V5Al2C3 (R-3m, rhombohedral), neutral point defect Vac_V (site 3 of 3), 40-atom cell, chemical potentials of the pure elements | rev-vdW-DF2 (remark: doubtful: it includes the strain energy of another functional's geometry) | formation energy: 3.29 eV
MnFe6Ga6 (Immm, orthorhombic), neutral point defect V_Ga (10-fold site), 26-atom cell, chemical potentials of the pure elements | r²SCAN+rVV10 (remark: doubtful: it includes the strain energy of another functional's geometry) | formation energy: 1.71 eV
Zr4GaSi (I422, tetragonal), neutral point defect V_Zr, 24-atom cell, chemical potentials of the pure elements | r2SCAN | formation energy: 4.13 eV
ScPd2In2 (P-3m1, trigonal), neutral point defect V_In, 30-atom cell, chemical potentials of the pure elements | r2SCAN | formation energy: 2.35 eV
HfTaNb (P3m1, trigonal), neutral point defect Hf_Nb, 27-atom cell, chemical potentials of the pure elements | PBEsol | formation energy: 0.21 eV
MgZr2Ti (P4/mmm), neutral Zr-on-Ti antisite, 36-atom cell, from the pure elements | PET-OMat-S (machine-learned potential) | formation energy: 0.19 eV
RuIrO4 (Cmmm, orthorhombic), neutral point defect V_Ir, 24-atom cell, chemical potentials of the pure elements | OFR2 (remark: doubtful: it includes the strain energy of another functional's geometry) | formation energy: 3.05 eV
Nb4Ir3Rh (Pmmm, orthorhombic), neutral point defect B_i, 32-atom cell, chemical potentials of the pure elements | LDA (remark: doubtful: it includes the strain energy of another functional's geometry) | formation energy: -0.51 eV
dolomite-type CaCoC2O6, neutral point defect V_Co, 40-atom cell, chemical potentials of the pure elements | PBEsol (remark: doubtful) | formation energy: 1.00 eV
YPdBC (P4/nmm, tetragonal), neutral point defect Pd_Y, 32-atom cell, chemical potentials of the pure elements | LDA (remark: doubtful: it includes the strain energy of another functional's geometry) | formation energy: 5.08 eV
YSc2Zn (P4mm, tetragonal), neutral point defect Zn_Sc (13-fold site), 32-atom cell, chemical potentials of the pure elements | PET-OMat-S (machine-learned potential) | formation energy: -0.14 eV
Sc4C2SbP (P-6m2, hexagonal), neutral point defect Sb_i, 32-atom cell, chemical potentials of the pure elements | HSE06 (remark: doubtful: it includes the strain energy of another functional's geometry) | formation energy: 1.57 eV